At the rev-vdW-DF2 level, In₃Ga₃S₂Te₄ [Cm] shows a theoretical lowest direct bandgap of 0.647 eV. At the r²SCAN+D3(BJ) level, C₁₂H₁₂N₂Te₂ [P1̄] (ε = +3% along [001], all other strain components zero) (remark: doubtful) shows a hole effective mass (harmonic mean over directions) of 1.434 m₀. At the SevenNet-l3i5 (machine-learned potential) level, ordered Sn₂CdS₁.₅Te₁.₅ [P2/m] shows a volume of 28.0 Å3/atom. According to rev-vdW-DF2, In₅SbS₄Te₅ [P3m1] has a volume of 27.4 Å3/atom. According to r2SCAN meta-GGA, La₂Pd₃Au₄ [Fmmm] (-3% biaxial strain parallel to (100)) has an a-axis length of 5.638 angstrom, a unit-cell parameter b of 9.121 angstrom, a lattice parameter c of 13.56 angstrom, a ρ of 13.19 g/cm^3, a nearest-neighbor distance averaged over all atoms of 2.781 angstrom and a shortest La nearest-neighbour distance of 3.065 angstrom. At the PET-OMAD-S (machine-learned potential) level, MgIn₂P₂ [P6₃/mmc] shows a C44 of 22.47 GPa, a Poisson's ratio νH in the Hill approximation of 0.290, a longitudinal sound velocity vl (polycrystalline) of 4.587 km s⁻¹, a polycrystalline shear wave velocity of 2.495 km s⁻¹ and a θD from elastic constants of 293.7 K. At the rev-vdW-DF2 level, Ti₂Zr₂CN₃ [R3̄m] (cell parameters taken from Hf₂Zr₂CN₃) shows a near-Fermi-level density of states (DOS, window half-width ≈ 0.2 eV) of 0.384 states/eV per atom. According to SevenNet-0 (machine-learned potential), CoNi₂Ag₃Pt₆ [Pm] has a shear modulus (VRH average) of 38.30 GPa, a Hill-averaged Young's modulus of 106.9 GPa, a Poisson's ratio νH in the Hill approximation of 0.395, a longitudinal sound velocity vl (polycrystalline) of 3.821 km s⁻¹, a polycrystalline shear wave velocity of 1.590 km s⁻¹ and a θD from elastic constants of 215.9 K. At the GGA-PBEsol level, Sc₄PtZnAlGa [R3m] shows a ΔEf of -0.68 eV atom⁻¹. At the r2SCAN meta-GGA level, K₂TiN₂ [P3̄m1] (-2.4% biaxial strain parallel to (0001)) shows a theoretical bandgap energy of 0.00 eV. According to GGA-PBEsol, ScPtPd₂ [P4/mmm] (remark: without LO-TO splitting) has a highest-frequency Γ mode without LO–TO splitting of 222 cm⁻¹. At the SevenNet-0 (machine-learned potential) level, Zr6AuBi2 [P-62m] shows a C44 of 18.46 GPa, a Poisson's ratio νH in the Hill approximation of 0.434, a longitudinal sound velocity vl (polycrystalline) of 3.505 km s⁻¹, a polycrystalline shear wave velocity of 1.196 km s⁻¹ and a θD from elastic constants of 141.5 K. At the MS1 level, CoNi2Li [P4/mmm] shows a near-Fermi-level density of states (DOS, window half-width ≈ 0.2 eV) of 0.752 states/eV per atom, an average electron speed at the Fermi level of 3.302 10⁵ m/s, a spin polarization near EF of -64.37 % and a largest single-site spin moment (m_max) of 1.932 Bohr magnetons. According to WC, Cr₄PdAlS₈ [F4̄3m] (parallel magnetic moments) has a net magnetization of 0.78 μB/atom. According to GGA-PBEsol, TiMn₂Cd [P4/mmm] (remark: doubtful) has a ΔEf of 0.15 eV atom⁻¹. At the rVV10 level, Mn4Co3Ni [I4/mmm] shows a net magnetization of 2.12 μB/atom.